Ba$_{4}$Ag$_{3}$Si$_{20}$ (space group R3c) / r2SCAN meta-GGA / theoretical band gap E$_{g}$ 0.00 eV
Sc7Ga(AsO4)8 (space group P-4m2) / r2SCAN meta-GGA / total magnetic moment per atom 0.00 μB/atom